Within transition-state theory on optB88-vdW//r²SCAN+rVV10, the reaction C2H5S* → C2H5* + S* at a full inhibitor layer of ethanethiol (bound by EtSH → C2H5S* + ½ H2; 5.9 per nm²) on clean molybdenum (110) surface (1.54 nm² supercell) (remark: r2SCAN+rVV10 missed its lab check on layers' densities and losses; the loss may only thin the layer; the product can fall back, so it assumes a further step that takes 1 s; the products may lie far above their lowest places; with estimated vibrations) is found to have a log10 of the site-normalized net reaction rate in s⁻¹ at 150 °C, with competing channels neglected of -1.8, a log10 of the site-normalized net reaction rate in s⁻¹ at 250 °C, with competing channels neglected of -1.5, a log10 of the site-normalized net reaction rate in s⁻¹ at 350 °C, with competing channels neglected of -1.3 and a log10 of the site-normalized net reaction rate in s⁻¹ at 450 °C, with competing channels neglected of -1.1.